Q: What does r2SCAN+rVV10 give for the reaction Ru(EtCp)2 → C14H17Ru* + H* (by C-H scission; Ru(EtCp)2 = bis(ethylcyclopentadienyl)ruthenium) at a full inhibitor layer of bis(dimethylamino)dimethylsilane (bound by SiMe2(NMe2)2 → SiC4H12N* + C2H6N*; 1.3 per nm²), less one molecule per cell, on clean W(110) surface (cell footprint 1.48 nm²)?
A: The Bader charge of the reacting W atom at the transition state is 0.29 e, the Bader charge of the reacting C atom at the transition state is -0.41 e and the Bader charge of the reacting H atom at the transition state is -0.15 e.